- HI* dissociation to H* and I* on the Mo(110) surface: optB88-vdW//rev-vdW-DF2 (remark: the same calculation in rev-vdW-DF2 missed its lab check; the saddle is mainly another motion than the bond's breaking) activation barrier from the adsorbed reactant 0.03 eV, energy of the transition state relative to the gas-phase reactant -0.86 eV
- surface reaction CHOH_ads → COH_ads + H_ads on single-crystal Ru(10-11): RPBE//rev-vdW-DF2 (remark: the top lies below the separated reactants or products) activation barrier from the adsorbed reactant -0.02 eV
- surface reaction IrO$_{2}$_ads → IrO_ads + O_ads on single-crystal Ir(211): r2SCAN+rVV10//rev-vdW-DF2 (remark: the same calculation in rev-vdW-DF2 missed its lab check) activation barrier from the adsorbed reactant 0.49 eV
- dissociation of adsorbed Si$_{2}$Cl$_{6}$ into 2 adsorbed SiCl$_{3}$ on the Ni/Si-terminated NiSi(111) surface: optB88-vdW//rev-vdW-DF2 (remark: the same calculation in rev-vdW-DF2 missed its lab check; only an estimate, as no saddle converged) activation barrier from the adsorbed reactant 0.76 eV, energy of the transition state relative to the gas-phase reactant 0.06 eV
- surface reaction CH$_{3}$NC(CH$_{3}$)NC_ads → CH$_{2}$NC(CH$_{3}$)NC_ads + H_ads on single-crystal Rh(111): optB88-vdW//rev-vdW-DF2 (remark: the same calculation in rev-vdW-DF2 missed its lab check) activation barrier from the adsorbed reactant 0.66 eV
- CH$_{2}$NH(ads) → CHNH(ads) + H(ads) on Si-terminated C54-phase TiSi$_{2}$(111): r2SCAN+rVV10//rev-vdW-DF2 (remark: the same calculation in rev-vdW-DF2 missed its lab check) activation barrier from the adsorbed reactant 0.90 eV, energy of the transition state relative to the gas-phase reactant -1.04 eV
- elementary step AlH$_{3}$* + * → AlH$_{2}$* + H* on Al$_{3}$Ti(110) with Al termination: optB88-vdW//rev-vdW-DF2 (remark: the same calculation in rev-vdW-DF2 missed its lab check) activation barrier from the adsorbed reactant 0.34 eV, energy of the transition state relative to the gas-phase reactant -1.52 eV
- reaction Me-amd* → CH3CNCH3* + CH3N* on Ru/Si-terminated CsCl-type RuSi(110), Me-amd: N,N'-dimethylacetamidinate: RPBE//rev-vdW-DF2 activation barrier from the adsorbed reactant 1.72 eV
- surface reaction BHCl$_{2}$_ads → BCl$_{2}$_ads + H_ads on single-crystal Cu(111): rev-vdW-DF2 (remark: this method missed its lab check) activation barrier from the adsorbed reactant 0.57 eV, energy of the transition state relative to the gas-phase reactant -0.10 eV
- the reaction TaCp(CO)4* → Ta(CO)4* + (Cp)* on Al-terminated Al3Ta(110): rev-vdW-DF2 (remark: this method missed its lab check) activation barrier from the adsorbed reactant 0.75 eV, energy of the transition state relative to the gas-phase reactant -0.10 eV
- the reaction AlH3I* → AlH2I* + H* on Al-terminated γ-TiAl(110): rev-vdW-DF2 (remark: this method missed its lab check; a bond is so stretched that an adsorbate may be little more than its pieces) activation barrier from the adsorbed reactant 0.13 eV
- the reaction SiBrCl* → SiCl* + Br* on Si-terminated NbSi2(10-12): rev-vdW-DF2 (remark: this method missed its lab check; the saddle has no imaginary mode on a rigid slab; the surface itself rearranges) activation barrier from the adsorbed reactant 0.11 eV